Simulation summary

Calculations on MgZnIn4O8 (F-43m, No. 216) with MACE-MPA-0 (machine-learned potential) yield a G_Hill of 55.33 GPa, a Hill-averaged Young's modulus of 145.3 GPa, a c11 of 183.8 GPa, a c12 of 102.8 GPa, a c44 of 68.18 GPa and a ν_VRH of 0.313.